gallium zinc oxide (amorphous, 1 Ga per 1 Zn), Ga atom (bonded to 5 O; 3.78 Å from the defect) at an O vacancy holding one H (charge +1; as H on metal; the missing O was bonded to 2 Ga and 1 Zn; nearest metals Ga at 1.8 Å, Ga at 2.7 Å, Zn at 3.0 Å, Zn at 3.5 Å and Ga at 3.6 Å) / LAK on r2SCAN geometries (remark: such values missed their lab check; a learned potential made the glass) / C_Q (e²qQ/h) of ⁷¹Ga: -20.1 MHz